TiMo3 (Immm, No. 71)
functional: DFT (LDA)
remark: doubtful: it includes the strain energy of another functional's geometry
E_f: -0.2 eV/atom

Mg2Pb2S3Se (Pm), neutral Cu interstitial, 32-atom cell, from the pure elements
functional: DFT-PBEsol
defect formation enthalpy ΔH_f: 1.7 eV

TiMn2O6 (P-31m, No. 162)
functional: GAM
remark: not the ground state
direction-averaged hole mass m_h (harmonic mean): 1.030 m_0
largest on-site spin moment: 2.945 Bohr magnetons

OsAl2 (I4/mmm), (001) surface, 16.6 Å film
functional: DFT (LDA)
remark: doubtful: it includes the strain energy of another functional's geometry
surface formation energy: 2.2 J m-2

CdHg4Se3Te2 (Cm), neutral Te vacancy (next to 2 Cd and 2 Hg), 30-atom cell, from the pure elements
functional: DFT-r2SCAN
defect formation enthalpy ΔH_f: 1.5 eV

ilmenite MgTiO3, Cu replacing Ti (Cu_Ti), 1 of 14 replaced
functional: r2SCAN+D3(BJ)-ATM
substitutional energy: 10.3 eV

LaCu3P2 (C2/m, No. 12), (100) surface, 19.8 Å thick layer
functional: SOGGA
remark: doubtful: it includes the strain energy of another functional's geometry
surface formation energy: 1.6 J m-2

Mo3InS3 (P63/m, No. 176), (0001) surface, 6.6 Å thick layer
functional: r2SCAN+SOC
remark: doubtful: it includes the strain energy of another functional's geometry
surface formation energy: 1.0 J m-2